[PBEsol] orthorhombic MnFeNiO4 in Imma, #74, +1.6% strain along [100], no Poisson relaxation: DOS within ~0.4 eV of E_F = 0.338 states/eV per atom, spin polarisation in the vicinity of the Fermi level = 74.83 %, highest spin moment of any atom = 3.177 μB, tension-positive uniaxial stress = 4.194 GPa
[PBE+D3(BJ)] Si8C3Ge5 in Cm, +2.4% biaxial strain in the (001) plane, other dimensions held: DOS within ~0.4 eV of E_F = 0.142 states/eV per atom
[GFN1-xTB (tight binding)] trigonal Ti2Pt3Se10 in P-3m1, #164: DOS within ~0.4 eV of E_F = 0.842 states/eV per atom
[PBE] orthorhombic AgLiO in Pmmm, #47, external pressure of 2.5 GPa: DOS within ~0.4 eV of E_F = 0.117 states/eV per atom